RPBE predicts that a lone Ti adatom at a step of Ir(100) whose edge runs along a close-packed row (remark: the same calculation in r2SCAN+rVV10 missed its lab check on barriers) has a hopping barrier on the upper terrace of 0.894 eV, a hopping barrier along the step's foot of 0.743 eV, a barrier for descending the step by a hop, from its upper edge of 1.408 eV, a Ehrlich-Schwoebel barrier by a hop (descent saddle less terrace saddle) of 0.684 eV, a barrier for descending the step by exchange, from its upper edge of 1.277 eV and a Ehrlich-Schwoebel barrier by exchange (descent saddle less terrace saddle) of 0.553 eV.